Within PBE+D3(BJ), a neutral selenium-on-antimony antisite defect (SeSb) in tetradymite-type Sb₂SeTe₂ (R3̄m) (biaxially strained by +2% in the (0001) plane, cell of 35 atoms) is found to have an average nearest-neighbor outward relaxation at the defect site of 0.036 angstrom and a max. displacement of host atoms of 0.268 angstrom. A neutral N vacancy (next to 2 In and 4 Sc) in Sc3InN4 (I4/mmm) (32-atom cell) was studied in PBEsol, where its average nearest-neighbor outward relaxation at the defect site equals 0.031 angstrom and its max. displacement of host atoms equals 0.178 angstrom. The neutral rubidium vacancy (VRb) in Rb₄MoS₄ (P4̄3m) (cell size N_atoms = 36) was studied in PBEsol, where its average nearest-neighbor outward relaxation at the defect site equals -0.069 angstrom and its max. displacement of host atoms equals 0.531 angstrom. The neutral oxygen vacancy (VO) in InAlO₃ (R3c) (cell size N_atoms = 40) was studied in PBE, where its average nearest-neighbor outward relaxation at the defect site equals -0.023 angstrom and its max. displacement of host atoms equals 0.428 angstrom. A neutral Te vacancy (site 3 of 5) in BiSb3SeTe5 (Cm) (30-atom cell) was studied in PBE+D3(BJ), where its average nearest-neighbor outward relaxation at the defect site equals -0.218 angstrom and its max. displacement of host atoms equals 0.246 angstrom. Within PBEsol, the neutral aluminum vacancy (VAl) in In₃GaAl₂Sb₆ (P4̄m2) (cell size N_atoms = 24) is found to have an average nearest-neighbor outward relaxation at the defect site of -0.350 angstrom and a max. displacement of host atoms of 0.380 angstrom. Within PBEsol, a neutral gallium-on-phosphorus antisite defect (GaP) (site 2 of 3) in ordered GaAs₀.₅P₀.₅ (P3m1) (cell size N_atoms = 36) is found to have an average nearest-neighbor outward relaxation at the defect site of 0.045 angstrom and a max. displacement of host atoms of 0.056 angstrom. A neutral hafnium-on-zirconium antisite defect (HfZr) in Hf₂Zr₂CN₃ (R3̄m) (cell size N_atoms = 32) was studied in PBE, where its average nearest-neighbor outward relaxation at the defect site equals -0.023 angstrom and its max. displacement of host atoms equals 0.029 angstrom.